With HSE06 on r2SCAN geometries, we obtain for a Zn atom (bonded to 4 O at 1.87 to 2.32 Å) in amorphous In-Ga-Zn oxide (In:Ga:Zn = 1:3:6) (defect-free, quenched sample 8) (remark: such values missed their lab check; a learned potential made the glass) a nuclear quadrupole coupling constant C_Q of ⁶⁷Zn of -36.7 MHz.

Calculations on a Zn atom (bonded to 3 O and 1 H; to 4 O without the defect; 1.93 Å from the defect) at interstitial H (charge -1; as H on metal; nearest metals Zn at 1.7 Å, Zn at 1.7 Å, Zn at 1.9 Å, Zn at 3.1 Å and Zn at 3.2 Å) in amorphous In-Zn mixed oxide with a molar In-to-Zn ratio of 1:5 with LAK on r2SCAN geometries (remark: such values missed their lab check; a learned potential made the glass; usually not the lowest form at this charge) yield a nuclear quadrupole coupling constant C_Q of ⁶⁷Zn of 17.0 MHz.

Calculations on a Zn atom (bonded to 4 O at 1.98 to 2.00 Å) in In-Ga-Zn oxide (amorphous, 5:1:6 metal atomic ratio) (defect-free, melt-quenched sample 7) with DFT-r2SCAN (remark: such values missed their lab check; a learned potential made the glass) yield a nuclear quadrupole coupling constant C_Q of ⁶⁷Zn of -12.8 MHz and an asymmetry parameter η of the electric field gradient tensor of 0.86.

With LAK on r2SCAN geometries, we obtain for a Zn atom (bonded to 4 O; 3.36 Å from the defect) (the higher in coupling of 2 such) at an O vacancy holding one H (charge +1; as H on metal; the missing O was bonded to 1 Ga and 3 Zn; nearest metals Ga at 1.7 Å, Zn at 2.2 Å, Zn at 2.3 Å, Zn at 2.6 Å and Zn at 3.4 Å) in amorphous Ga-Zn mixed oxide with a molar Ga-to-Zn ratio of 1:2 (remark: such values missed their lab check; a learned potential made the glass) a nuclear quadrupole coupling constant C_Q of ⁶⁷Zn of 22.5 MHz.